{"formula": "rhombohedral ordered Sn₀.₁₂₅Si₀.₈₇₅", "sg": "R3m, #160", "case": "biaxially strained by -3% in the (0001) plane", "xc": "DFT (r2SCAN)", "strain energy E_s [meV/atom]": 24.00, "mean biaxial stress (tension positive) [GPa]": -6.030}
{"formula": "scheelite-type barium molybdate", "sg": "I4₁/a, #88", "case": "(001) plane strained biaxially by +1.5%, remaining dimensions unchanged", "xc": "vdW-DF3-opt1", "strain energy E_s [meV/atom]": 3.228, "mean biaxial stress (tension positive) [GPa]": 2.228}
{"formula": "Ba2ZnF6", "sg": "P-3m1", "case": "-1.5% uniaxial strain along [0001]", "xc": "SevenNet-0 (machine-learned potential)", "strain energy E_s [meV/atom]": 0.689, "uniaxial stress σ (positive in tension) [GPa]": -0.931}
{"formula": "calcium metagermanate perovskite", "sg": "Pnma, #62", "case": "biaxially strained by -1.5% in the (100) plane", "xc": "r²SCAN+D3(BJ)", "strain energy E_s [meV/atom]": 6.105, "mean biaxial stress (tension positive) [GPa]": -6.486}